Compound  Space group  System  Method  Remark  Result
orthorhombic Nb2O8VW(010) surface  Cmm2, orthorhombic  3.4 Å thick film  PBEsol  not the ground state  density of states within about 0.2 eV of the Fermi level 0.364 states/eV per atom; spin polarisation near the Fermi level 36.07 %; largest spin moment on one atom 1.769 μB
Bi3S4Sb3Se3Te2  -  2D sheet  r2SCAN  doubtful: it includes the strain energy of another functional's geometry  energy of mixing from BiSbSeTe2 and BiSbSeS2 as such sheets 1.377 meV/atom